Task: estimate the harmonic transition-state theory on optB88-vdW//rev-vdW-DF2 result for the reaction BH* → B* + H* on Ir(211) (remark: the same calculation in rev-vdW-DF2 missed its lab check on barriers; the saddle is mainly another motion than the bond's breaking).
Answer: decadic logarithm of the forward rate coefficient in s⁻¹ at 200 °C 10.5, decadic logarithm of the forward rate coefficient in s⁻¹ at 300 °C 10.9, decadic logarithm of the forward rate coefficient in s⁻¹ at 400 °C 11.3 and log10 of the reverse rate constant in s⁻¹ at 300 °C, per site at unit coverages 7.6

Q: What does RPBE on r²SCAN+rVV10 geometries give for Ta single atom + V_S(top) + V_S(bottom), nearest pair, in free-standing 1T-SnS₂ monolayer (remark: the same calculation in r2SCAN+rVV10 missed its lab check; a lower state that displaces an atom of the sheet isn't counted)?
A: The E_ads at the most favorable site, referenced to the isolated atom, positive for binding is 6.85 eV and the energy change from an adatom on the pristine sheet to the most stable site is -0.27 eV.

Task: estimate the LAK on r²SCAN geometries result for a Ga atom (neighbours O at 1.84, 1.90, 1.93 and 2.03 Å; nearest metal Ga at 3.11 Å; 1.94 Å from the defect) at an O vacancy holding one H (charge 0; as H on metal; the missing O was bonded to 3 Ga; nearest metals Ga at 1.8 Å, Ga at 1.8 Å, Ga at 1.9 Å, Ga at 3.1 Å and Ga at 3.7 Å) in a-Ga₂O₃ (remark: a learned potential made the glass; this form is never the stable one in HSE06).
Answer: s contribution to the local spin moment in the PAW sphere 0.003 electrons, p-projected spin density integrated over the atomic PAW sphere 0.003 electrons and l = 2 spin population in the atom's PAW augmentation sphere 0.001 electrons

Task: estimate the rev-vdW-DF2 result for a 5-layer stack of BN in Ab Bc Cb Bc Ab stacking (site order: bottom to top, uppercase = anion) (remark: not checked against measurements).
Answer: Ev vs. top-surface vacuum level -6.038 eV and conduction-band minimum (CBM) measured from the upper-surface vacuum level -1.970 eV

Task: estimate the r²SCAN on r²SCAN+rVV10 geometries result for a C atom (bonded to H, 2 C and Ru; one of 8 alike) of intact adsorbed RuCp2 on bare RuAl(110) surface (coverage 1.00 × 10¹⁴ cm⁻²) (remark: at best metastable, as a reacted form is lower).
Answer: ground-state partial charge on C from Bader analysis -0.15 e and spread of the C 1s initial-state shifts across like atoms (highest minus lowest) 0.08 eV

Q: What does r²SCAN+rVV10 give for HBr on fluorinated m-HfO₂(1̄11), surface F density 18.3 × 10¹⁴ cm⁻² (non-dissociative adsorption, θ = 0.76 nm⁻²) (remark: the surface is metastable, as it has a lower form)?
A: The shortest Br-Hf bond length between adsorbate and surface is 3.38 Å and the largest-magnitude change in Br-H bond length on adsorption (signed) is 0.006 Å.

Task: estimate the rev-vdW-DF2 result for bond cleavage in Mo(NH)F* yielding MoNF* and H* on the Mo/N-terminated (001) facet of β-phase Mo₂N (remark: this method puts whole depositions too far uphill).
Answer: surface reaction energy ΔE, each adsorbate in its own cell 0.14 eV

Q: What does r²SCAN+rVV10 give for the reaction Si-Si + HCl → Si-Cl + H-Si of one molecule with one Si-Si bond in a-SiC:H (42 at.% H, Si₄₀C₄₄H₆₀) (at one 2.4 Å bond picked as typical, with the attacked Si bonded to 1 H, 1 C and 2 Si, and the leaving Si to 3 C and 1 Si at angles of 89°, 111° and 119° to the bond, before the molecule comes) (remark: the glass is a bond-switching model)?
A: The net charge on the attacked Si by Bader partitioning is 1.09 e and the net atomic charge of the leaving Si from Bader analysis is 2.21 e.

Q: What does r²SCAN give for copper (Fm3̄m) ((111)[112̄] shear superimposed on a constant hydrostatic tensile stress of 2 GPa, other stress components relaxed, stress and strain relative to the hydrostatic state)?
A: The relative volume change at 1.4% shear strain is 0.0 %, the relative volume change at 3.5% shear strain is 0.0 %, the relative volume change at 7% shear strain is 0.1 %, the relative volume change at 10.5% shear strain is 0.2 %, the relative volume change at 11.4% shear strain is 0.2 % and the relative volume change at 12.2% shear strain is 0.3 %.

Task: estimate the r²SCAN-D4/SMD//B3LYP-D4 with no outer waters result for the aqueous conversion of [Bi(OH)(H2O)5]²⁺ (pentagonal pyramidal, singlet) to [Bi(OH)(H2O)4]²⁺ (square pyramidal, singlet) (balanced by liquid water) (remark: not checked against measurements).
Answer: standard free energy change ΔG° at 25 °C 7.6 kJ mol⁻¹

Q: What does scalar-relativistic r²SCAN give for an isolated pair of neutral Te and Xe atoms (lowest electronic state found, classical scattering by the repulsive part of the potential, Te striking Xe at rest, by laboratory energy) (remark: not checked against measurements)?
A: The nuclear contribution to the stopping cross section at 197 eV is 625 eV Å², the nuclear contribution to the stopping cross section at 592 eV is 1160 eV Å², the nuclear contribution to the stopping cross section at 1972 eV is 2150 eV Å² and the nuclear contribution to the stopping cross section at 5916 eV is 3400 eV Å².

Task: estimate the transition-state theory on r²SCAN+rVV10 result for the reaction OH* + EtSH → SEt* + H2O (surface group's replacement) on amorphous SiO₂ with 4.1 OH/nm² (surface supercell of 1.45 nm²) (remark: not checked against measurements; one patch of a glass that a learned potential made).
Answer: log10(rate/s⁻¹) per free site from the gas at 1 Torr, 100 °C -14.0, log10(rate/s⁻¹) per free site from the gas at 1 Torr, 200 °C -11.0, log10(rate/s⁻¹) per free site from the gas at 1 Torr, 300 °C -9.0, log10(rate/s⁻¹) per free site from the gas at 1 Torr, 400 °C -7.6, log₁₀ of the first-order rate constant for reaction from the adsorbed state, in s⁻¹, at 100 °C -11.7 and log₁₀ of the first-order rate constant for reaction from the adsorbed state, in s⁻¹, at 200 °C -6.8

Q: What does LAK on r²SCAN geometries give for a Ga atom (bonded to 4 O; 2.20 Å from the defect) at interstitial H (charge +1; as a hydroxyl; nearest metals Ga at 2.2 Å, Ga at 2.3 Å, Ga at 2.6 Å, Ga at 2.8 Å and Ga at 3.4 Å) in amorphous Ga-Zn mixed oxide with a molar Ga-to-Zn ratio of 2:1 (remark: such values missed their lab check; a learned potential made the glass)?
A: The nuclear quadrupole coupling constant C_Q of ⁷¹Ga is -16.1 MHz.

Task: estimate the HSE06 on r²SCAN+rVV10 geometries result for the 180° DW on (010) in o-Hf₀.₅Zr₀.₅O₂ (Pca21) (with the tetragonal pattern kept and the polar layers in register, cations ordered in planes that alternate along c, at +2% biaxial strain across the polar axis) (remark: not checked against measurements).
Answer: wall energy 195.3 mJ/m² and energy barrier for collective wall migration by one step (O remains in its cation tetrahedron) 91.8 mJ/m²

Q: What does transition-state theory on r²SCAN+rVV10 give for the etch step (*Si)2SiCl2 + F2(g) → (*Si)SiCl2F + *SiF (F2 breaking the Si-Si back bond; once the site has reacted with 1 Cl2) on mono-Cl-terminated Si(111), one Cl per top-layer Si (cell area 1.15 nm²) (remark: this method missed its lab check on barriers; a lower path may exist; a structure isn't fully relaxed; an adsorbed atom starts beneath the surface; includes the strain of a crowded layer)?
A: The log10(rate/s⁻¹) per free site, from the gas at 1 Torr and 25 °C is -3.0, the log10(rate/s⁻¹) per free site, from the gas at 1 Torr and 250 °C is -0.2, the log10(rate/s⁻¹) per free site, from the gas at 1 Torr and 600 °C is 1.4 and the log10 of the first-order rate constant in s⁻¹ for reaction of the adsorbed reactant at 25 °C is 4.3.

Task: estimate the r²SCAN-D4//ωB97X-D3(BJ) result for the gas-phase ion-pair formation e⁻ + BCl2(OPh) → BCl(OPh)⁺ + Cl⁻ + e⁻ (remark: not checked against measurements).
Answer: reaction threshold energy from thermochemistry at 0 K 8.10 eV

Q: What does PBEsol on r²SCAN+rVV10 geometries give for a TiO₂/SiO₂ superlattice (rutile phase, (110) stacking) (3 and 1 cation planes in turn, stress-free, space group Pmma, the ideal rutile cell's axes a ≤ b) (remark: this method missed its lab check; functionals give different space groups)?
A: The optical relative permittivity parallel to a is 6.31, the electronic dielectric constant ε∞ along b is 6.31 and the c-axis electronic dielectric constant is 7.72.

Task: estimate the r²SCAN result for an O atom (bonded to 3 In and 1 Zn at 2.10 to 2.15 Å) in amorphous 4:1:1 indium-gallium-zinc oxide (defect-free, melt-quenched sample 1) (remark: such values missed their lab check; a learned potential made the glass).
Answer: ¹⁷O quadrupole coupling C_Q (eQV_zz/h) 2.28 MHz and quadrupolar asymmetry parameter ηQ 0.57

Task: estimate the PBEsol on HSE06 geometries result for N in an interstitial position (Nᵢ) in m-zirconia (charge -2, spin 1/2, about C1 symmetry, nucleus: O with 3 Zr at 2.04 to 2.15 Å, 2.51 Å from the atom with the most spin) (remark: this charge is never the stable one; the sign means little, as η is near 1).
Answer: ¹⁷O quadrupole coupling constant -0.91 MHz

Task: estimate the HSE06 result for a regular C-C bond with added O near the interface of SiO2 on the polar faces of 4H-SiC (model 4) (1.1 Å into the 4H-SiC from interface 1, the Si face, (0001), of 4H-SiC against SiO2) (remark: one site in one model; the passivant doesn't stay bonded at the defect; the defect moves or rebonds away from this site).
Answer: M_tot (spin) for charge state +1 1 μ_B, shortest bond length of the O atom, to Si, charge state +1 1.781 Å, IAO partial charge on O (charge state +1) -0.80 e and peak single-atom spin from Hirshfeld population analysis, on C, in the +1 charge state 0.60 μ_B

Q: What does B2GP-PLYP-D3(BJ)//ωB97X-D3(BJ) give for the electron-attachment-induced cleavage of vapor-phase LaCl₂Br into neutral LaCl₂ and the atomic bromine anion (remark: not checked against measurements)?
A: The reaction threshold energy from thermochemistry at 0 K is 1.42 eV.

Task: estimate the r²SCAN+rVV10 result for the reaction H2S(g) → SH* + H* (dissociative adsorption; SH goes to the In atom and H to the P atom) at two bonded surface atoms (bare In and bare P) on clean (110) surface of InP (simulation cell of area 1.47 nm²) (remark: charges from the smooth valence density).
Answer: atoms-in-molecules (Bader) charge on the reacting phosphorus in the activated complex -0.77 e, atoms-in-molecules (Bader) charge on the reacting indium in the activated complex 0.96 e, atoms-in-molecules (Bader) charge on the reacting sulfur in the activated complex -0.28 e and atoms-in-molecules (Bader) charge on the reacting hydrogen in the activated complex 0.10 e

Q: What does r²SCAN give for P on Ge's site next to interstitial H in diamond-cubic Ge (Fd-3m) (at the measured lattice, charge 0, C3v symmetry, local vibrational mode: the 3rd highest of 4, 2-fold degenerate) (remark: the structure may be metastable in r2SCAN)?
A: The wave number within the harmonic approximation is 340 cm^-1 and the harmonic wavenumber for a supercell of 64 lattice sites with single-k-point sampling is 336 cm^-1.

Task: estimate the r²SCAN result for a Zn atom (bonded to 4 O; 2.57 Å from the defect) at interstitial H (charge +1; as a hydroxyl; nearest metals Zn at 2.5 Å, Zn at 2.6 Å, Zn at 2.6 Å, In at 2.7 Å and In at 3.2 Å) in amorphous InGaZnO₄ with a low mass density of 5.24 g cm⁻³ (remark: not checked against measurements; a learned potential made the glass; includes a lasting rearrangement of the glass; without the cell's charged background, about 0.2 eV higher per unit of positive charge; with the core hole its sign may differ).
Answer: initial-state Zn 1s core-level shift (CLS) from the mean Zn binding energy in the defect-free film -0.02 eV and defect-induced initial-state shift in the Zn 1s binding energy of the same atom 0.07 eV